Calculated properties

* orthorhombic CaVO3 (Pnma): r²SCAN density ρ 4.33 g/cm^3, energy relative to the most stable decomposition products -15 meV atom⁻¹, cohesion energy 6.08 eV per atom, DOS(EF) 0.31 per eV per atom [experiment: density = 4.291 g/cm³ (perovskite type, X-ray cell volume)]